Simulation summary

According to DFT-HSE06, Cs1 F6 Ga1 Tl2 (space group P-1, No. 2) has a theoretical band gap of 5.30 eV.